1. hexagonal Al3BC3 (space group P6_3/mmc, #194): HSE calculated minimum direct band gap 3.22 eV
2. trigonal Mg2Al2S5 (space group P-3m1, #164), (0001) surface: r2SCAN+rVV10 electron affinity χ from a semilocal functional 3.12 eV, ionization potential (semilocal DFT) 5.57 eV
3. olivine-type Mg2SiSe4: r2SCAN+rVV10 shear modulus G 27 GPa, elastic modulus 70 GPa
4. triclinic Ti7Ta(CO3)16 (space group P-1, #2): HSE calculated energy band gap 0.00 eV
5. trigonal BaMg5Sb4 (space group P-3m1, #164): r²SCAN high-frequency dielectric constant ε_∞ (r2SCAN) 10.01
6. trigonal Fe5Ge (space group P-3m1, #164), (0001) surface, slab: large: r²SCAN energy of carbon adsorption with the regularized-restored SCAN (r²SCAN) functional 1.87 eV, energy of oxygen adsorption with the regularized-restored SCAN (r²SCAN) functional -0.71 eV, carbon adsorption energy minus oxygen adsorption energy with the r2SCAN meta-GGA functional 2.58 eV
7. orthorhombic Rb2Zn5As4 (space group Cmcm, #63), neutral zinc monovacancy, in the zinc-rich limit: r²SCAN formation enthalpy 1.34 eV
8. SrZn7O8 (space group P3m1), (11-20) surface: r²SCAN surface energy 0.64 J/m^2
9. trigonal CaLa2Ni6 (space group P-3m1, #164): r²SCAN volume 15.8 A^3/atom
10. tetragonal BaZnBi2 (space group I4/mmm, #139), (105) surface: r²SCAN (remark: on the Bi side of (105), next to Ba and Bi) activation barrier E_a for H2(ads) dissociation calculated with the r2SCAN functional 0.86 eV, r2SCAN H2(g) dissociative chemisorption barrier 0.715 eV, r2SCAN dissociative adsorption energy of H2 (adjacent fragments) 0.55 eV, transition-state (TS) energy for H2 splitting at the r2SCAN level 0.71 eV
11. tetragonal YB2C2 (space group P4/mbm, #127), (102) surface: GGA-PBEsol surface energy 1.97 J/m^2
12. orthorhombic TaWNi6 (space group Pmm2, #25): r²SCAN magnetic moment 0.00 μB per atom